According to PBE, the (110) facet of WMoSi4 [Cmme] (d_slab = 5.9 Å) has a surface energy of 2.36 J/m².
At the PBEsol level, AgInSTe [R3m] shows a lattice constant a of 3.961 Å and a lattice constant c of 19.93 Å.
At the r2SCAN level, an atomically thin sheet of Ga6Te2SSe3 (remark: doubtful) shows an ionization potential of 5.74 eV.
At the LDA level, the (100) facet of NbAs2 [C2/m] (d_slab = 12.1 Å) shows a surface energy of 1.78 J/m².
At the PET-OMat-S (machine-learned potential) level, a neutral tungsten-on-molybdenum antisite defect (site 1 of 2) in TaWMo2Se8 [Pmm2] (relative to the pure elements, supercell of 24 atoms) (remark: doubtful: it includes the strain energy of another functional's geometry) shows a defect formation energy of 0.37 eV.
At the LDA level, an atomically thin sheet of NbSnS4 [P2/m] (1L nanosheet) shows a density of states within about 0.2 eV of the Fermi level of 0.448 states/eV per atom.
At the PBE0@PBE level, indium substituting for aluminum (next to 3 As and 1 Sb) in GaAl4As3Sb2 [Cm] (1/12 substitution) shows a calculated widest gap near the Fermi level of 2.079 eV and a calculated gap between filled and empty levels of 2.079 eV.
According to GFN1-xTB (tight binding), Si2CGe [Pmc21] has a density of states within about 0.4 eV of the Fermi level of 0.036 states/eV per atom.
At the PBEsol level, the (110) facet of stishovite (SiO2) [P42/mnm] (d_slab = 14.8 Å) shows a surface energy of 1.40 J/m². As measured, SiO2 (amorphous) has a mean surface energy of 0.26 J/m² (296 K, total surface energy, anhydrous, heat of solution).
According to rSCAN, carbon substituting for nitrogen in Ge3N4 [I-43d] (1/16 substitution) has a net spin moment of the cell of 1 μB and a largest spin moment on one atom of 0.267 μB.
According to PET-OMAD-S (machine-learned potential), the (010) facet of TiPdSi2 [Pmc21] (d_slab = 9.5 Å) has a surface energy of 1.46 J/m².
At the PBE+D3(BJ) level, fluorine substituting for oxygen (site 3 of 3) in Sb2O5 [Cmcm] (1/30 substitution) shows a substitution energy of -0.37 eV.
At the PBE level, a neutral cobalt vacancy defect in beta-CoAl (calculated in a cell of 32 atoms) shows a density of states within about 0.4 eV of the Fermi level of 0.463 states/eV per atom, a spin polarisation near the Fermi level of 2.06 %, a net spin moment of the cell of 0.823 μB and a largest spin moment on one atom of 0.117 μB.
According to HSE03, LaGe2NbO8 [I-4m2] has a calculated band gap of 3.63 eV.
According to PBE, Al2In2Sb3As [Cmm2] has a calculated band gap of 0.28 eV.
At the rev-vdW-DF2 level, the (010) facet of Fe3CoPdNi [Amm2] (d_slab = 7.3 Å) (remark: doubtful: it includes the strain energy of another functional's geometry) shows a surface energy of 2.46 J/m².
At the PBEsol level, a neutral niobium-on-phosphorus antisite defect in NbP [I41md] (+1% biaxial strain in the (001) plane, 36-atom supercell) shows a mean outward shift of the defect site's first shell of neighbours of 0.112 Å and a largest shift of a host atom of 0.210 Å.
At the PET-MAD-S 1.6 (machine-learned potential) level, the (0001) facet of HfZr3 [P63/mmc] (d_slab = 10.2 Å) shows a surface energy of 1.86 J/m².
At the RPBE+D3 level, SrCaGe [Pnma] (remark: doubtful: it includes the strain energy of another functional's geometry) shows an energy of formation of -0.59 eV per atom.
At the PBE+D3(BJ) level, a neutral S vacancy (site 4 of 4) in W3MoS8 [Imm2] (24-atom cell) shows a mean outward shift of the defect site's first shell of neighbours of -0.031 Å and a largest shift of a host atom of 0.041 Å.
According to PBEsol+D3(BJ), Mg2ZnCd3O6 [Cm] has a calculated band gap of 0.63 eV.
According to PBE+D3(BJ), an atomically thin sheet of ZrTiN2I2 [Pmm2] (1L nanosheet) has a mean distance to the nearest neighbour of 2.339 Å, a height between the outermost atoms of 6.068 Å, a lattice constant a of 3.628 Å and a lattice constant b of 4.015 Å.
At the PBEsol level, the (010) facet of CoNiB2 [Amm2] (d_slab = 8.6 Å) shows a density of states within about 0.2 eV of the Fermi level of 0.512 states/eV per atom.
According to EAM (force field), the (110) facet of NiAgCu2 [P4mm] (d_slab = 3.8 Å) has a surface energy of 1.38 J/m².